First-principles data

| crystal | symmetry | theory | result |
|---|---|---|---|
| Sr₃BiMn₂Ti₂O₁₂ | C2/m, monoclinic | r²SCAN+U | energy above hull 45 meV/atom; density 6.18 g/cm³; formation energy with spin-orbit coupling -2.726 eV/atom |
| bismuth gallium chromium oxide BiGaCrO₆ | P4₂nm, tetragonal | r²SCAN | energy above hull 157 meV/atom; cohesive energy 4.46 eV/atom; density 7.19 g/cm³; formation energy with spin-orbit coupling -1.554 eV/atom |